Calculated properties

compound; system; theory; result
Ge(100)(2×1) with two H atoms per dimer (one on each Ge); "etch step Br2(g) → Br (held as an anion, near the surface but with no covalent bond to it) + Br (on a further Ge and a further Ge), with the surface's Ge-Ge parted (the first reaction of Br2 near the Ge-Ge back bond of (*Ge)2GeBr2; once the site has reacted with 1 HBr), 1.28 nm² slab model"; r2SCAN+rVV10; "ΔZPE‡ (relative to the adsorbed state) 0.00 eV; ZPE(TS) − ZPE(separated reactants) 0.01 eV; ZPE correction to E_ads (before reaction) 0.01 eV; ZPE correction to the reaction energy (separated reactants → product) 0.02 eV"
β-phase Si₃N₄(0001) with 6.0 Si-H and 6.0 NH per square nanometre; etch step (*N)2(*NH)SiH + HF(g) + HF(g) → (*N)2SiHF···*NH2 + HF(g) (HF adding across the Si-N back bond (to *NH), with a second HF as the proton's relay), 1.50 nm² slab model; r2SCAN+rVV10; "ΔZPE‡ (relative to the adsorbed state) 0.05 eV; ZPE(TS) − ZPE(separated reactants) 0.19 eV; zero-point energy correction to the co-adsorption energy of the two reactant molecules 0.14 eV; vibrational zero-point energy of the separated products relative to that of the separated reactants 0.17 eV"